Simulation summary

GeSb2Te4 (R3m), sheet, 1 layer / RPBE (remark: doubtful) / ionization energy 4.89 eV
MgGe₃O₄, freestanding sheet / LDA (remark: doubtful) / ionization energy 5.58 eV
B₂AsSb(112̄0) (P3m1, no. 156), slab thickness = 3.6 Å / HSEsol / ionization energy 5.77 eV
SnGeO4 (Cmmm), (010) surface, 6.6 Å film / PBE+D3(BJ) / ionization energy 7.67 eV
InGa₅Te₆ (Cm, no. 8), freestanding sheet, N = 2 layers / PBE+D3(BJ) / ionization energy 4.91 eV
Be₃ZnS₂Se₂(112̄0) (R3m, no. 160), slab thickness = 7.2 Å / WC / ionization energy 6.06 eV
WMoN2 (P3m1), (11-20) surface, 5.8 Å film / PBE / ionization energy 3.86 eV
hexagonal Na₃Bi(0001) (P6₃/mmc, no. 194), slab thickness = 9.6 Å / HSE06 / ionization energy 3.07 eV
MoSe₂, freestanding sheet / PW91 / ionization energy 5.39 eV
TlF-I (P4/nmm, no. 129), freestanding sheet, N = 4 layers / rev-vdW-DF2 / ionization energy 5.81 eV
InAlN2 (P3m1), (11-20) surface, 9.9 Å film / PBE+D3 / ionization energy 5.32 eV
CdGeO₃(112̄0) (R3̄c, no. 167), slab thickness = 7.9 Å / PBEsol / ionization energy 6.63 eV
β-NaS (P63/mmc), (11-20) surface, 8.9 Å film / PBEsol / ionization energy 3.98 eV
3C-SiC (F-43m), (110) surface, 6.2 Å film, hydrogen-capped / PBE / ionization energy 5.16 eV
W₃S₅Se (Cm, no. 8), freestanding sheet, N = 2 layers / r2SCAN+D3(BJ) (remark: doubtful) / ionization energy 5.08 eV
LiNiO2 (C2/m), (100) surface, 4.7 Å film / PBEsol / ionization energy 6.72 eV